Within HSE06 (partly with r2SCAN force constants) + T-matrix and Boltzmann transport, F on O's site in MgO (Fm-3m) (charge +1, no free-carrier scattering, 1e20 defects/cm³) (remark: the same calculation in r2SCAN missed its lab check on dopants that give free carriers) is found to have an avg. phonon-defect scattering rate (ΔM only, f = 2 THz) of 0.0013 ns⁻¹, an avg. phonon-defect scattering rate (ΔM only, f = 3 THz) of 0.0064 ns⁻¹, an avg. phonon-defect scattering rate (ΔM only, f = 4 THz) of 0.020 ns⁻¹, an avg. phonon-defect scattering rate (ΔM only, f = 6 THz) of 0.090 ns⁻¹, an avg. phonon-defect scattering rate (ΔM only, f = 8 THz) of 0.15 ns⁻¹ and an avg. phonon-defect scattering rate (ΔM only, f = 12 THz) of 12 ns⁻¹.

Within PBEsol on rescaled r2SCAN geometries, a free-standing (100) slab, 0.5 nm thick, of NbP (I41md) (number of atomic layers: 3, T: 300 K, transport axis: [001]) (remark: not checked against measurements; functionals differ widely on its moments) is found to have a G_ball/W (ΔEF = -0.2 eV) of 1.79 G₀/nm, a G_ball/W (ΔEF = -0.1 eV) of 1.29 G₀/nm, a G_ball/W (ΔEF = +0.1 eV) of 1.57 G₀/nm and a G_ball/W (ΔEF = +0.2 eV) of 1.45 G₀/nm.

Within rev-vdW-DF2, vanadium on W's site beside a vacancy of Se in free-standing monolayer 2H-WSe2 (remark: a carrier spreads over the cell; such values missed their lab check) is found to have a (0/1−) level relative to the valence band maximum of 0.43 eV, a (0/1−) level's depth below the conduction band minimum of 1.17 eV and a defect level ε(0/-1) with respect to the vacuum level of -4.89 eV.

An arsenic dopant on a germanium site (As_Ge) in α-GeSe (Pnma) (chemical potentials referenced to the elemental phases) was studied in rev-vdW-DF2 with HSE06 band edges (remark: not checked against measurements), where its formation energy with the Fermi level at midgap equals 0.81 eV and its most stable charge state with the Fermi level at midgap equals 1 e.